Calculated properties

r2SCAN gives HfO2/Si(001) interface with a nearby oxygen vacancy (2.7 Å into the amorphous HfO2 from interface 1, the upper (001) face of Si against HfO2, total charge 0, reaction: the O vacancy + H2 → 2 H on its cations) (remark: one path at one site in one model; the start was held apart, and is no minimum; the H2 is bound to the site; not checked against measurements) an energy of the initial state relative to the neutral site alone and H2 in the gas of 0.57 eV.